{"formula": "amorphous InGaZnO4 with a low mass density of 4.75 g cm⁻³", "case": "Ga atom (bonded to 5 O; 3.59 Å from the defect) at an O vacancy holding one H (charge +1; as H on metal; the missing O was bonded to 1 Ga and 3 Zn; nearest metals Ga at 1.7 Å, Zn at 2.0 Å, Zn at 2.3 Å, Zn at 2.6 Å and Ga at 3.8 Å)", "xc": "LAK on r2SCAN geometries", "remark": "such values missed their lab check; a learned potential made the glass", "C_Q (e²qQ/h) of ⁷¹Ga [MHz]": -10.7}